Calculated properties

Within r²SCAN, Cu1 In2 Pt2 Sb1 Zr3(116) surface (space group I-4m2) is found to have a surface energy of 1.8 J/m². Within r²SCAN, Nd1 Pt1 Sb1 (space group F-43m) (remark: 4f moments left out) is found to have a net magnetic moment of 0.0 μB per atom. The (001) surface of Ge8AsTe (space group Cmc21) was studied in r2SCAN+D4, where its surface energy equals 0.1 J/m². The (010) surface of (NH4)3RbSn4Cl12 (space group P1) was studied in r²SCAN (remark: perhaps lowered by a distortion), where its surface energy equals 0.1 J/m². Cu1 Li1 Na1 P1(101) surface (space group Pmn21) was studied in r²SCAN, where its surface energy equals 0.4 J/m². Ag2 Ga3 Mg2 Na1 S8 (space group P2) was studied in HSE06, where its computed least direct gap equals 2.85 eV, its computed band gap with spin-orbit coupling equals 2.76 eV, its density equals 3.50 g/cm³ and its energy above competing phases equals 20 meV/atom. O48 Pb15 Po1 Zr16 (space group Cm) was studied in r²SCAN, where its density equals 7.97 g/cm³, its energy above competing phases equals 56 meV/atom and its cohesive energy equals 6.08 eV/atom. Within r2SCAN+rVV10, Ir2 Pd1 Ru1 Te8(001) surface (space group P-1) is found to have a surface energy of 0.7 J/m². Hf1 Te8 (space group P-31m) was studied in r2SCAN+rVV10, where its computed least direct gap equals 0.60 eV. Bi7 I1 La8 O32 (space group P1) was studied in r²SCAN, where its volume equals 15 Å³ per atom. Au1 Cs1 O4 Y2 (space group P-3m1) was studied in HSE06, where its computed band gap equals 3.0 eV. As1 O5 Ta1 (space group Pnma) was studied in r²SCAN, where its shear modulus equals 44 GPa and its Young's modulus equals 119 GPa. Within r²SCAN, Ga1 Mn1 N2 (space group I-42d) is found to have a formation energy of -0.4 eV per atom. Within r2SCAN+U, Cu1 Na1 O2 (space group C2/m) is found to have a net magnetic moment of 0.0 μB per atom. Within the study of a defect (r2SCAN, against HSE06's band edges), an Au_i center in Al1 Ga1 O4 Zn1 (space group Imma) is found to have a defect's formation energy in mid-gap, under the growth that favours it of 5.70 eV and a mid-gap cost of interstitial Au from its element of 5.70 eV. Within r²SCAN, HfTi3C3N (space group R3m) is found to have a net magnetic moment of 0.0 μB per atom. Within r²SCAN, Al3 N8 Ta1 W3 (space group Cmcm) is found to have a net magnetic moment of 0.0 μB per atom. Within PBEsol, MgCd2BeTe4 (space group I-4) is found to have a density of 5.25 g/cm³ and an energy above competing phases of 24 meV/atom. Nb1 O3 Ta2 (space group P4/mmm) was studied in r²SCAN, where its density equals 11.17 g/cm³, its energy above competing phases equals 14 meV/atom, its cohesive energy equals 7.33 eV/atom and its states at Fermi level equals 0.29 per eV per atom. Bi2Ge3O9 (space group P63/m) was studied in DD-RSH-CAM with spin-orbit coupling, where its computed excess of the least direct gap over the band gap by DD-RSH-CAM equals 0.00 eV. As10 Bi6 O23 (space group P1) was studied in r2SCAN+rVV10, where its shear modulus equals 20 GPa and its Young's modulus equals 48 GPa. Ba2 O3 Pt1 (space group Immm) was studied in HSE06, where its formation energy equals -2.0 eV per atom. S4 Tl1 Zr2(001) surface (space group P21/m) (alternative slab cut) was studied in r²SCAN, where its surface energy equals 0.2 J/m². Al1 Be1 Co1 O4 (space group P4122) was studied in r2SCAN, quasi-harmonic to first order, where its mean linear thermal expansion at 300 K by r2SCAN equals 5.5 10⁻⁶/K, its mean linear thermal expansion from 300 to 1000 K by r2SCAN equals 7.9 10⁻⁶/K, its mean Grüneisen parameter at 300 K by r2SCAN equals 1.20 and its thermal pressure coefficient at 300 K by r2SCAN equals 3.78 MPa/K.